Computed values

Cd9Te7Se2 (Cmc2_1)
functional: r2SCAN+rVV10
bulk modulus: 45 GPa

LaMgGe (P4/nmm)
functional: r2SCAN meta-GGA
bulk modulus: 60 GPa

MnO(PO4) (Pnma)
functional: r2SCAN+U
bulk modulus: 92 GPa

BiAlO3 (R-3)
functional: r2SCAN meta-GGA
bulk modulus: 37 GPa

Ca3Sn2Se5 (I4/mmm)
functional: r2SCAN+rVV10
bulk modulus: 55 GPa

NbAl (Cmmm)
functional: r2SCAN meta-GGA
bulk modulus: 154 GPa

RbBaZrNbO6 (F-43m)
functional: r2SCAN meta-GGA
bulk modulus: 158 GPa

AgNb2F12 (P-1)
functional: r2SCAN+rVV10
bulk modulus: 22 GPa

Li2BaPt3 (P6/mmm)
functional: r2SCAN meta-GGA
bulk modulus: 93 GPa

Ag5Ga6O12 (Pmmn)
functional: r2SCAN meta-GGA
bulk modulus: 139 GPa

K2MgBr4 (I4/mmm)
functional: r2SCAN+rVV10
bulk modulus: 22 GPa

HgV2O6 (mercury(II) metavanadate) (Pbca)
functional: r2SCAN+rVV10
bulk modulus: 111 GPa